Simulation summary

1. gas-phase formation of VHCl3 and Al(CH3)2Cl from VCl4 and AlH(CH3)2 via ligand exchange: ωB97X-D3(BJ) entropy change of the reaction at 298 K and 1 bar 28.6 J/(mol K), zero-point energy correction to the reaction enthalpy 0.7 kJ mol⁻¹